First-principles data

fluorite-type PtSn₂ (Fm3̄m, no. 225), biaxial ε∥ = +2.4%, (110) plane / PET-OMAD-S (machine-learned potential) (remark: without LO-TO splitting) / highest optical phonon frequency at Γ 144 cm^-1
BeCdSn₂Sb₄ (I4̄2m, no. 121) / MACE-MPA-0 (machine-learned potential) / Voigt–Reuss–Hill shear modulus 15.67 GPa / E_VRH 42.36 GPa / elastic constant C11 64.41 GPa / elastic constant C12 41.47 GPa / elastic constant C13 40.73 GPa / elastic constant C33 54.54 GPa
SrAgZnGe₂ (I4̄m2, no. 119) / PBEsol / formation enthalpy -0.41 eV/atom
ScCu4Zn (F-43m) / OFR2 / near-Fermi-level density of states (DOS, window half-width ≈ 0.2 eV) 0.497 states/eV per atom
BaCaGa (I4mm, no. 107) / r2SCAN / near-Fermi-level density of states (DOS, window half-width ≈ 0.2 eV) 0.740 states/eV per atom / average Fermi velocity 4.095 10⁵ m/s / unscreened plasma energy averaged over polarisation directions 3.472 eV / ωp (basal plane) 3.749 eV / intraband plasma frequency ωp (E ∥ c) 2.836 eV / direction-averaged resistivity scaling figure of merit (ρ0λ) 20.59 10⁻¹⁶ Ω m²
Al₂B₄As₅P (Cm, no. 8) / r²SCAN+rVV10 / formation enthalpy -0.09 eV/atom
Cs₃RbLi₂P₂ (Pm, no. 6), -3% uniaxial strain parallel to [100] / PET-OMAD-S (machine-learned potential) / V/N 32.7 A^3/atom
YAgGe (P63mc) / LDA / V/N 19.7 A^3/atom